| crystal | symmetry | case | functional | remark | result |
|---|---|---|---|---|---|
| breaking of the Si-N bond by H2F3⁻(aq) in SiN_x modeled as the cluster Si(OH)2F-NHSiH3 | - | 3 further explicit waters, etchant at 1 mol/L, associative path | ωB97M-V/SMD//B3LYP-D4 | this method missed its lab check; ωB97M-V's Si-N barriers are far below those from measured etch rates | activation free energy at 25 °C (largest rise from the reactants or any earlier minimum) 41.4 kJ/mol; decadic logarithm of the Eyring–Polanyi rate per bond in s⁻¹ at 25 °C with etchant at 1 mol dm⁻³ 5.5; log10 k_Eyring (second order, per bond, k in L mol⁻¹ s⁻¹, dilute limit, 25 °C) 5.5 |
| Ge(100)-(2×1), with one H on each dimer atom | - | etch step H(g) → H (on its neighbour Ge), with the surface's Ge-Ge parted (the first reaction of H• near the Ge-Ge back bond of (*Ge)2(*GeH)GeH), 1.28 nm² cell | HSE06-D3(BJ)//r2SCAN+rVV10 | not checked against measurements | ΔE from the separated reactants to the product -0.94 eV |
| gas-phase reaction Sc(OAc)3 → Sc(OAc)2 + OAc | - | - | a collision-limit estimate on CCSD(T)//PBE0-D3(BJ) | not checked against measurements; the program warned about an electronic state | upper-bound log10 k(p→∞) at 200 °C, with k in s⁻¹ -44.8; upper-bound log10 k(p→∞) at 300 °C, with k in s⁻¹ -33.5; upper-bound log10 k(p→∞) at 400 °C, with k in s⁻¹ -25.6 |
| amorphous Si3N4 with 4.3 NH2 and 4.3 NH per nm² | - | etch step (*N)3Si(NH2) + HF(g) + HF(g) → (*N)2SiF(NH2) + *NH + HF(g) (HF breaking the Si-N back bond, with a second HF as the proton's relay), at a site where one Si atom starts bonded to N at 1.73, N at 1.73, N at 1.79, N at 1.79 Å, 1.16 nm² cell | RPBE//r2SCAN+rVV10 | not checked against measurements; a proton is already shared or passed in the adsorbed state; one patch of a glass that a learned potential made; one site of one small amorphous model; the surface is metastable, as it has a lower form | total adsorption energy of both molecules before reaction, negative if bound -1.14 eV |
| amorphous In2O3 | - | O atom (bonded to 4 In; 3.56 Å from the defect) at interstitial H (charge -1; as a hydroxyl; nearest metals In at 2.6 Å, In at 2.7 Å, In at 2.8 Å, In at 3.5 Å and In at 3.6 Å) | DFT-r2SCAN | not checked against measurements; a learned potential made the glass; the structure isn't a minimum in HSE06; it may ionize in a larger cell; metals trap two of the electrons, and in HSE06 such forms are almost never as stable as charge +1; includes a lasting rearrangement of the glass; without the cell's charged background, about 0.2 eV higher per unit of positive charge; with the core hole its sign may differ | initial-state O 1s core-level shift (CLS) from the mean O binding energy in the defect-free film -0.50 eV; ΔE_B(O 1s, initial state) with respect to the same site in the defect-free cell 0.13 eV |
| vacancy on the Ga site near the interface of Si3N4 on both polar surfaces of Al0.25Ga0.75N | - | 5.8 Å into the Al0.25Ga0.75N from interface 1, the metal face, (0001), of Al0.25Ga0.75N against Si3N4, at a site bonded to 4 N | DFT-r2SCAN | one site in one model; the same calculation in HSE06 missed its lab check | spacing of the (q/q−1) and (q+1/q) charge transition levels, U_eff = ε(q/q−1) − ε(q+1/q), at q = -1 0.35 eV; spacing of the (q/q−1) and (q+1/q) charge transition levels, U_eff = ε(q/q−1) − ε(q+1/q), at q = -2 0.48 eV |
| wurtzite aluminum nitride | - | nickel interstitial, charge +1, 1 unpaired electron, no free-carrier scattering, 1e20 defects/cm³, 300 K, relaxation-time approximation | r2SCAN + T-matrix and Boltzmann transport | this method missed its lab check on dopants that give free carriers; the defect's scattering is probably a little low; leaves out scattering by the defect's spin or reorientation | phonon frequency at 50% cumulative lattice thermal conductivity 6.1 THz; phonon mean free path Λ corresponding to a normalized cumulative thermal conductivity of 50% 70 nm |
| aqueous cleavage of the Si-O bond of Si(OH)3-OB(OH)3⁻ (a cluster model of borosilicate glass) by water (helped by NH3) | - | 3 further explicit waters, etchant at 1 mol/L, an alternative to the lowest path found, associative path | ωB97M-V/C-PCM//B3LYP-D4 | this method missed its lab check | activation free energy at 25 °C (largest rise from the reactants or any earlier minimum) 69.9 kJ/mol |
| amorphous Ga-Zn oxide (Ga:Zn = 5:1) | - | Ga atom (bonded to 4 O at 1.81 to 1.87 Å), defect-free, quenched sample 4 | LAK on r2SCAN geometries | such values missed their lab check; a learned potential made the glass | ⁷¹Ga quadrupolar coupling constant C_Q 13.0 MHz |
| cubic gallium phosphide | - | pair made of silicon on the gallium site and a phosphorus vacancy defect, charge +1, spin 1/2, about Cs symmetry, nucleus: Ga with 4 P at 2.35 to 2.39 Å, 3.9 Å from the atom with the most spin | r2SCAN on HSE06 geometries | this charge is never the stable one; the isotropic part lacks core polarization; in a test radical the isotropic part was over 25% off the all-electron value | isotropic hyperfine parameter a(⁶⁹Ga) 68.1 MHz; anisotropic part (A∥ − a_iso)/2 of the ⁶⁹Ga hyperfine interaction 6.42 MHz |
| amorphous indium-zinc oxide (1:5 In:Zn) | - | O atom (of a hydroxyl; neighbours Zn at 1.96 Å (which has 3 O), Zn at 2.02 Å (4 O), Zn at 2.04 Å (4 O); H at 1.026 Å; 1.03 Å from the defect) at an O vacancy holding two H (charge +2; as one H on metal and a hydroxyl; the missing O was bonded to 4 Zn; nearest metals Zn at 1.7 Å, Zn at 2.0 Å, Zn at 2.2 Å, Zn at 2.6 Å and In at 3.1 Å) | HSE06 ΔSCF on r2SCAN geometries | a learned potential made the glass; includes a lasting rearrangement of the glass; without the cell's charged background, about 0.2 eV higher per unit of positive charge | O 1s core-level binding energy shift relative to the O average in the defect-free film 1.18 eV |
| reaction CoCp(CO)2* → Co(CO)2* + (Cp)* on Si-terminated CoSi2(111) precovered with 2.7 N(CH3)2 per nm² | - | 1.49 nm² cell | rev-vdW-DF2 | this method missed its lab check on clean surfaces' barriers; a lower path may have been missed; the saddle is mainly another motion than the bond's breaking; DFT didn't follow the whole path | barrier height from the adsorbed reactant to the transition state 1.04 eV; transition-state level on the energy profile, with the gas-phase reactant as zero -0.17 eV |
| cubic Y2O3 | Ia-3 | N on O's site next to a vacancy of Y, charge 0, spin 1, on the Y site with 6 O at a mean 2.28 Å, about C1 symmetry, nucleus: Y with 5 O at 2.16 to 2.29 Å and 1 N at 2.70 Å, 2.7 Å from the atom with the most spin | r2SCAN on HSE06 geometries | - | ∫(ρ↑ − ρ↓) dV over the atom's Voronoi cell 0.020 electrons |
| niobium carbide (NbC) | No. 225 | zinc interstitial | PBEsol on r2SCAN geometries | not checked against measurements; the ideal crystal is unstable in this method | solution energy of Zn relative to bulk Zn 7.09 eV |
| Si0.75Ge0.25(001) with a pseudomorphic Si overlayer | - | interstitial H (charge +1; 1.3 Å into the Si from the interface; nearest its centre are H at 0.0 Å, Si at 1.6 Å and Si at 1.6 Å) in a stack | PBEsol on HSE06 geometries | atoms' shifts narrowly missed their lab check; one small model of the interface | average initial-state Si 2p BE shift due to the defect for 2 atoms 1.6 Å from its center 0.86 eV; average initial-state Si 2p BE shift due to the defect for 2 atoms 3.0 Å from its center 0.32 eV; average initial-state Si 2p BE shift due to the defect for 4 atoms 3.1 Å from its center 0.32 eV; average initial-state Si 2p BE shift due to the defect for 4 atoms 4.0 Å from its center 0.27 eV; average initial-state Ge 2p BE shift due to the defect for 2 atoms 4.0 Å from its center 0.26 eV; average initial-state Si 2p BE shift due to the defect for 2 atoms 4.1 Å from its center 0.26 eV |
| theta-Al2O3 | C2/m | N on O's site, on the O site with 3 Al neighbours at a mean 1.83 Å, net spin 1 μB at charge +2 and 0 μB at charge +1, in a metastable form at charge +1 | DD-r2SCAN | - | trap level E_t − E_v (2+/+) 2.91 eV; trap depth E_c − E_t (2+/+) 5.74 eV |